[rev-vdW-DF2] Ti in place of one Si atom 5.0 Å below the Si/Ti-terminated TiSi(210) surface, axes b < c < a (remark: this method missed its lab check on pure metals): substitution energy (Ti taken from solid Ti, Si returned to solid Si) = 2.63 eV